Computed values

formula & space group & case & theory & result \\
\hline
TiMo$_{2}$CrN$_{4}$ & P3m1 & - & r2SCAN meta-GGA & density of states within about 0.2 eV of the Fermi level 0.458 states/eV per atom \\
ZrV$_{2}$C$_{2}$ & Immm & lattice parameters set to ZrNb$_{2}$C$_{2}$ values & SCAN+rVV10 & density of states within about 0.2 eV of the Fermi level 0.442 states/eV per atom \\
InCdSb & R3m & - & DFT (PBEsol) & density of states within about 0.2 eV of the Fermi level 0.442 states/eV per atom \\
MnNiGa$_{4}$ & P4/mmm & - & DFT (PBEsol) & density of states within about 0.2 eV of the Fermi level 0.483 states/eV per atom; spin polarisation near the Fermi level -14.90 %; largest spin moment on one atom 2.195 μB \\
Hf2Mo & C2/m & on the lattice of Ti2Mo & BLYP & density of states within about 0.2 eV of the Fermi level 0.842 states/eV per atom \\
Y2AuMg & Fm-3m & -1% biaxial strain in the (111) plane & DFT (PBEsol) & density of states within about 0.2 eV of the Fermi level 0.867 states/eV per atom; mean Fermi velocity 3.276 10⁵ m/s; energy relative to the unstrained cell 1.618 meV/atom; mean in-plane stress, positive in tension -1.179 GPa \\
WPt$_{2}$S$_{4}$Se$_{2}$ & P3m1 & - & MS2 & density of states within about 0.2 eV of the Fermi level 0.118 states/eV per atom \\
HfMnRhFe & F$\bar{4}$3m & - & DFT (PBEsol) & density of states within about 0.2 eV of the Fermi level 0.660 states/eV per atom; mean Fermi velocity 2.302 10⁵ m/s; spin polarisation near the Fermi level 50.25 %; largest spin moment on one atom 3.136 μB \\
Co$_{2}$ZrSi$_{2}$ & I4/mmm & +3% (100) biaxial strain & HSEsol & density of states within about 0.2 eV of the Fermi level 0.301 states/eV per atom \\
YbAu3B2 & P6/mmm & - & SG4 & density of states within about 0.2 eV of the Fermi level 0.412 states/eV per atom \\
LaAu$_{4}$Zn$_{3}$ & P4/mmm & - & r2SCAN meta-GGA & density of states within about 0.2 eV of the Fermi level 0.448 states/eV per atom \\
LiUFe$_{4}$Sb$_{4}$ & Cmmm & - & DFT (PBEsol) & density of states within about 0.2 eV of the Fermi level 1.015 states/eV per atom; spin polarisation near the Fermi level 48.38 %; largest spin moment on one atom 2.271 μB \\